According to HSE06-D3(BJ)//r2SCAN+rVV10, the reaction O-H* + MoO2Cl2 → O-MoO2Cl* + HCl at a full inhibitor layer of 3-hexyne (bound by hexyne + H* → C6H11*; 2.5 per nm²) on amorphous HfO$_{2}$ with 6.7×10¹⁴ OH/cm² (1.19 nm² supercell) (remark: not checked against measurements; an unconfirmed saddle; one patch of a glass that a learned potential made) has a transition-state energy (relative to the separated reactants) of 0.25 eV, an activation barrier (from the adsorbed state) of 0.76 eV and a shift of the transition-state energy by the inhibitor (inhibited less uninhibited surface, each at its best site) of 1.41 eV. At the optB88-vdW//r2SCAN+rVV10 level, the reaction RuO4 → RuO3* + O* at a full inhibitor layer of acetylacetone (enol) (bound by Hacac → C5H7O2* + ½ H2; 2.5 per nm²), less one molecule per cell, on Ru (0001), bare (1.57 nm² supercell) (remark: not checked against measurements) shows a transition-state energy (relative to the separated reactants) of -4.35 eV and a shift of the transition-state energy by the inhibitor (inhibited less uninhibited surface, each at its best site) of 0.21 eV. According to HSE06-D3(BJ)//r2SCAN+rVV10, the reaction [C3H4F3S]* + MoO2Cl2 → Cl* + [C3H4F3S]MoO2Cl at a full inhibitor layer of CF3C2H4SH (bound by CF3C2H4SH + OH* → C3H4SF3* + H2O; 2.7 per nm²), less one molecule per cell, on amorphous Al$_{2}$O$_{3}$ with 7.2×10¹⁴ OH/cm² (1.11 nm² supercell) (remark: not checked against measurements; an unconfirmed saddle; one patch of a glass that a learned potential made; other bonds change too; the slab has a lower form) has a transition-state energy (relative to the separated reactants) of -1.14 eV and an activation barrier (from the adsorbed state) of 0.42 eV. According to PBE0-D3(BJ) on r2SCAN+rVV10 geometries, the reaction Si-N + H2S → Si-SH + H-N of one molecule with one Si-N bond in a-SiCN:H with 39 at.% H (modeled as Si$_{36}$N$_{22}$C$_{28}$H$_{54}$) (at one 1.73 Å bond taken as typical, where the attacked silicon bonds to 2 N and 2 C and the departing nitrogen to 1 H and 2 Si, making angles of 121° and 123° with the bond) (remark: barely checked against measurements; the glass is a bond-switching model; probably about 0.2 eV too low, to judge by coupled cluster on molecules; the attacked bond doesn't fully break) has a transition-state energy (relative to the free gas and the empty glass) of 1.41 eV and an activation barrier (from the molecule's lowest state beside the bond) of 1.84 eV. At the r2SCAN+rVV10 level, the ligand transfer F* + TiCl4 → Cl* + TiFCl3, which hands Cl to a top Al atom (originally bonded to 5 F) on α-AlF$_{3}$(11$\bar{2}$0) surface (1.39 nm² surface cell) (remark: this method missed its lab check on barriers; a higher saddle may lie on the way; a lower path may exist) shows a transition-state energy (relative to the separated reactants) of -1.22 eV, a reverse barrier (from the adsorbed products) of 0.45 eV and an overall barrier (largest rise from any state to a later one, desorption included) of 1.73 eV. At the optB88-vdW//r2SCAN+rVV10 level, the reaction O-[C3H9Si]* + InCp → O-In* + [C3H9Si]C5H5 (InCp = (cyclopentadienyl)indium) at a full inhibitor layer of (dimethylamino)trimethylsilane (bound by SiMe3(NMe2) + H* → SiC3H9* + C2H7N; 2.8 per nm²) on amorphous SiO$_{2}$ with 4.1×10¹⁴ OH/cm² (1.45 nm² supercell) (remark: not checked against measurements; one patch of a glass that a learned potential made; the slab has a lower form) shows a transition-state energy (relative to the separated reactants) of 1.85 eV, an activation barrier (from the adsorbed state) of 2.43 eV, a reaction energy (from the separated reactants to the adsorbed products) of 0.64 eV and a reaction energy (from the separated reactants to the separated products) of 1.30 eV. According to r2SCAN+rVV10, the reaction Si-O + NH3 → Si-NH2 + H-O of one molecule with one Si-O bond in non-crystalline Si$_{4}$O$_{5}$N$_{2}$ (one bond chosen as representative, 1.61 Å long, coordination 3 O + 1 N at the attacked Si and 2 Si at the leaving O, angle at that O 149°) (remark: barely checked against measurements; a learned potential made the glass; probably about 0.2 eV too low, to judge by coupled cluster on molecules) has a transition-state energy (relative to the free gas and the empty glass) of 2.68 eV and an activation barrier (from the molecule's lowest state beside the bond) of 2.44 eV. At the optB88-vdW//r2SCAN+rVV10 level, the reaction Mo(NMe2)4 → C8H23MoN4* + H* (by C-H scission; Mo(NMe2)4 = tetrakis(dimethylamido)molybdenum) at a full inhibitor layer of butanethiol (bound by BuSH → C4H9S* + ½ H2; 5.9 per nm²) on Mo (110), bare (1.54 nm² supercell) (remark: not checked against measurements; a structure isn't fully relaxed; from a constrained structure, not a true saddle; its electronic state is in doubt; the inhibitors move aside, over an unknown barrier) shows a transition-state energy (relative to the separated reactants) of 6.53 eV, an activation barrier (from the adsorbed state) of 7.18 eV and a shift of the transition-state energy by the inhibitor (inhibited less uninhibited surface, each at its best site) of 9.95 eV.